elpasolite AlLiNa<sub>2</sub>H<sub>6</sub> / r²SCAN shifted to the HSE06 gap / direct absorption edge (α = 10 μm⁻¹): 6.20 eV / direct optical absorption coefficient α at λ = 589 nm: 0.00 per μm / ideal PCE at 0.5 μm absorber thickness (direct transitions only): 0.0 %
Cs2NbTeS2 [C2/m] / r²SCAN+rVV10 / enthalpy of formation: -1.30 eV atom⁻¹
Pd4Cu4Ag [P-1] / r2SCAN / interband ε<sub>2</sub> averaged over 800–2500 nm: 33
tetragonal Rh<sub>2</sub>NiLu<sub>3</sub> [No. 123] / r2SCAN / average QTAIM atomic volume of Lu: 14.1 Å³ / average QTAIM atomic volume of Ni: 20.3 Å³ / average QTAIM atomic volume of Rh: 23.4 Å³
Cs2TlMoBr6 [Fm-3m] / r²SCAN+U+rVV10 shifted to the HSE06 gap / direct absorption edge (α = 10 μm⁻¹): 3.49 eV / direct optical absorption coefficient α at λ = 589 nm: 0.00 per μm / ideal PCE at 0.5 μm absorber thickness (direct transitions only): 1.8 %
trigonal Ga<sub>6</sub>InCa<sub>2</sub> [No. 164] / r2SCAN / volume: 20.7 Å³ per atom
trigonal CrTmTeO<sub>6</sub> [No. 163] / r²SCAN+U / energy separation to the next valence band of the same spin: 0.00 eV
monoclinic Zn<sub>2</sub>CuK<sub>3</sub>F<sub>9</sub> [No. 12] / r2SCAN / NN Cu–F separation: 1.89 Å / NN Zn–F separation: 2.00 Å / NN K–F separation: 2.80 Å